Simulation summary

Compound & Case & Method & Remark & O K-edge absorption onset shift relative to the same atom without the defect [eV] & O K-edge absorption centroid shift relative to the same atom without the defect [eV] \\
\hline
InGaZnO$_{4}$ in the amorphous state & O atom (of a hydroxyl; neighbours Zn at 1.99 Å (which has 4 O), In at 2.18 Å (6 O), Zn at 2.31 Å (5 O); H at 0.978 Å; 0.98 Å from the defect) at interstitial H (charge +1; as a hydroxyl; nearest metals Zn at 2.3 Å, In at 2.5 Å, Zn at 2.6 Å, Ga at 2.6 Å and Zn at 2.8 Å) & r2SCAN with half a core hole & such values missed their lab check; a learned potential made the glass & 1.68 & 1.22 \\